DFT results

Within HISS, an N vacancy near the interface of Si3N4 on the polar faces of GaN (3.7 Å into the amorphous Si3N4 from interface 2, the N face, (000-1), of GaN against Si3N4, at a site bonded to 3 Si) (remark: one site in one model; includes a wider rearrangement of the stack; not converged with the cell's size; the same calculation in HSE06 missed its lab check) is found to have a trap energy ET − EV for the +3/+2 transition, with respect to the GaN valence band of 1.37 eV and a trap energy ET − EV for the +2/+1 transition, with respect to the GaN valence band of 1.92 eV. A nitrogen-for-oxygen substitution paired with a fluorine-for-oxygen substitution in baddeleyite (zirconium dioxide) (charge -1, spin 1/2, on the O site with 4 Zr at a mean 2.21 Å and the O site with 3 Zr at a mean 2.09 Å, about C1 symmetry, nucleus: F with 3 Zr at 2.18 to 2.31 Å, part of the defect, 2.18 Å from the atom with the most spin) was studied in HSE06 (remark: in a test radical the isotropic part was over 25% off the all-electron value), where its principal fluorine-19 hyperfine coupling closest to zero equals 2.32 MHz, its ¹⁹F principal hyperfine coupling constant (intermediate in magnitude) equals 3.47 MHz, its ¹⁹F hyperfine A-tensor eigenvalue with the largest absolute value equals 24.2 MHz and its core spin-polarization component of the ¹⁹F isotropic HFCC equals -2.90 MHz.